orthorhombic Hf-Bi-Zn compound HfBiZn (Pmmn, No. 59), 2 + 2 superlattice by LDA (remark: doubtful: it includes the strain energy of another functional's geometry) => formation enthalpy 0.03 eV per atom
monoclinic ordered TaSe₁.₇₅S₀.₂₅ (Cm, No. 8) by PBE+D3(BJ) => formation enthalpy -0.85 eV per atom
tin(IV) oxide, 2D sheet by PBEsol (remark: doubtful: it includes the strain energy of another functional's geometry) => formation enthalpy -1.64 eV per atom
tetragonal Ba-Al compound BaAl₄ (I4/mmm, No. 139) by PET-OMAD-S (machine-learned potential) => formation enthalpy -0.22 eV per atom; vs expt.: formation enthalpy = -0.243 eV/atom (298 K)
orthorhombic Cr-Mo-Ni compound CrMoNi₆ (Pmm2, No. 25), 1 + 1 superlattice by PBE => formation enthalpy -0.05 eV per atom
rhombohedral ordered AlP₀.₅As₀.₅ (R3m, No. 160) by LDA (remark: doubtful: it includes the strain energy of another functional's geometry) => formation enthalpy -0.53 eV per atom
orthorhombic Al₂Pt₂Co₂NbTi (Pmmm, No. 47), 1 + 1 superlattice by MACE-MPA-0 (machine-learned potential) => formation enthalpy -0.58 eV per atom
orthorhombic ordered InP₀.₅Sb₀.₂₅As₀.₂₅ (Pmm2, No. 25), 1 + 1 superlattice by PBEsol => formation enthalpy -0.14 eV per atom
orthorhombic VGeSi (F222, No. 22) by optB88-vdW (remark: doubtful: it includes the strain energy of another functional's geometry) => formation enthalpy -0.14 eV per atom
AgCuIn2S4 (I-4) by AM05 => formation enthalpy -0.43 eV per atom
indium(II) sulfide, 2D sheet by BLYP (remark: doubtful: it includes the strain energy of another functional's geometry) => formation enthalpy -0.55 eV per atom
WSeTe, 2D sheet by PBE+D3(BJ) => formation enthalpy -0.17 eV per atom
cubic perovskite lanthanum scandium oxide (Pm-3m, No. 221) by r2SCAN => formation enthalpy -3.66 eV per atom
orthorhombic TaVC₂ (tantalum vanadium carbide) (Imm2, No. 44) by revPBE (remark: doubtful: it includes the strain energy of another functional's geometry) => formation enthalpy -0.15 eV per atom
monoclinic Fe₂NiPtB₄ (iron nickel platinum boride) (Pm, No. 6), 1 + 1 superlattice by PBE (remark: doubtful: it includes the strain energy of another functional's geometry) => formation enthalpy -0.18 eV per atom
Sr2MgZnF8 (P4/mmm), 2 + 2 superlattice by PBEsol => formation enthalpy -3.27 eV per atom
MnPtPdNi (Pmmm) by r2SCAN (remark: doubtful: it includes the strain energy of another functional's geometry) => formation enthalpy -0.37 eV per atom
CoPdNi2Ge2Si2 (Pm), 1 + 1 superlattice by r2SCAN (remark: doubtful: it includes the strain energy of another functional's geometry) => formation enthalpy -0.36 eV per atom
Ce₂TeI₂, 2D sheet by PBE+D3(BJ) => formation enthalpy -1.40 eV per atom
indium(II) telluride, 2D sheet by r2SCAN (remark: doubtful: it includes the strain energy of another functional's geometry) => formation enthalpy -0.46 eV per atom
trigonal Be₂YNbGe₂ (beryllium yttrium niobium germanide) (P-3m1, No. 164) by optB88-vdW (remark: doubtful: it includes the strain energy of another functional's geometry) => formation enthalpy -0.46 eV per atom
orthorhombic Ni₂Pd₂Pt₂CoMn (Pmmm, No. 47), 2 + 2 superlattice by PET-OMat-S (machine-learned potential) => formation enthalpy -0.14 eV per atom
PtNiSi2 (Pmc21) by MACE-MPA-0 (machine-learned potential) => formation enthalpy -0.58 eV per atom
monoclinic ordered Ta₀.₅Nb₀.₅WGeSi₃ (Pm, No. 6), 1 + 1 superlattice by PET-MAD-S 1.6 (machine-learned potential) => formation enthalpy -0.27 eV per atom